DFT-PBEsol gives Ga₃In₃P₂Sb₄ (Cm) (-1.5% biaxial strain in the (001) plane) a distance from P to its farthest first-shell neighbor of 2.606 Å and a perpendicular strain ε⊥ along the (001) normal of 0.857 %.
DFT-r2SCAN gives In₃AlP₂Sb₂ (Amm2) (-2% uniaxial strain along [100]) a distance from P to its farthest first-shell neighbor of 2.607 Å and a mean strain normal to the load axis of 0.526 %.
DFT-HSE06 predicts that BaSi₇P₁₀ (P1) (-1.6% biaxial strain in the (001) plane) has a distance from P to its farthest first-shell neighbor of 2.297 Å and a perpendicular strain ε⊥ along the (001) normal of 0.797 %.
DFT-r2SCAN predicts that In4N3P (Cm) (+0.8% biaxial strain in the (001) plane) has a distance from P to its farthest first-shell neighbor of 2.481 Å and a perpendicular strain ε⊥ along the (001) normal of -0.732 %.
DFT-r2SCAN predicts that WGaP (C2) (+1.5% biaxial strain in the (001) plane) has a distance from P to its farthest first-shell neighbor of 3.174 Å and a perpendicular strain ε⊥ along the (001) normal of -0.903 %.